## tetragonal Ta11 V4 in P42/mnm, no. 136
MS2 results
formation energy from the elements: -0.01 eV per atom

## cubic Ga24 In7 N32 Ti1 in P-43m, no. 215
r²SCANh results
formation energy from the elements: -0.51 eV per atom

## tetragonal Ag1 Mg1 Sb1 in I-4c2, no. 120
r²SCAN+rVV10 results
formation energy from the elements: -0.26 eV per atom

## Mg2Mn3O8 in C2/m
r2SCAN meta-GGA results
formation energy from the elements: -2.35 eV per atom

## Ca2Pt7GaP3 in I-4m2
r2SCAN meta-GGA results
formation energy from the elements: -0.93 eV per atom

## RbYSe2 in R-3m
r²SCAN+rVV10 results
formation energy from the elements: -2.04 eV per atom

## orthorhombic Ba7 In3 O2 in Cmmm, no. 65
r2SCAN meta-GGA results
formation energy from the elements: -1.26 eV per atom

## tetragonal Ge2 Mg1 Y2 in P4/mbm, no. 127
GGA-PBEsol results
formation energy from the elements: -0.86 eV per atom

## tetragonal Ba1 La2 O5 Pt1 in P4/mbm, no. 127
r²SCAN+rVV10 results
formation energy from the elements: -2.96 eV per atom

## triclinic Gd8 Lu7 O24 Y1 in P-1, no. 2
r2SCAN meta-GGA results
formation energy from the elements: -3.74 eV per atom

## Ba2Y3S6 in C2/m
r²SCAN+rVV10 results
formation energy from the elements: -2.43 eV per atom

## Ni16Sn15SiO48 in R3
r²SCAN+U results
formation energy from the elements: -1.65 eV per atom

## cubic B1 C3 Si28 in I-43m, no. 217
B3LYP results
formation energy from the elements: 0.20 eV per atom

## monoclinic S8 Ti5 in C2/m, no. 12
r2SCAN meta-GGA results
formation energy from the elements: -1.61 eV per atom

## orthorhombic Ba1 Mg2 O3 in Cmc21, no. 36, spin-unpolarized
r2SCAN meta-GGA results
formation energy from the elements: -2.83 eV per atom

## triclinic Ba24 Cr1 Hf5 O36 in P-1, no. 2
r²SCANh results
formation energy from the elements: -3.05 eV per atom

## tetragonal Cd7 Sb32 Sn16 Ta1 Zn8 in P-4, no. 81
r²SCAN+rVV10 results
formation energy from the elements: -0.02 eV per atom

## orthorhombic Au3 K1 Mg2 in Cmcm, no. 63
r2SCAN meta-GGA results
formation energy from the elements: -0.45 eV per atom

## tetragonal Cd1 La2 Rh2 in P4/mbm, no. 127
DFT-LDA results
formation energy from the elements: -0.59 eV per atom

## tetragonal Au7 Cu5 in P4/mmm, no. 123
r2SCAN meta-GGA results
formation energy from the elements: -0.05 eV per atom

## cubic Ni7 Pt1 in Fm-3m, no. 225
r2SCAN meta-GGA results
formation energy from the elements: -0.04 eV per atom

## Zr3CoAs2 in Pnma
r2SCAN meta-GGA results
formation energy from the elements: -0.97 eV per atom

## NaMg6GaO8 in P4/mmm
r2SCAN meta-GGA results
formation energy from the elements: -2.66 eV per atom

## orthorhombic S5 Sb1 Sc7 in Cmcm, no. 63
r2SCAN meta-GGA results
formation energy from the elements: -1.82 eV per atom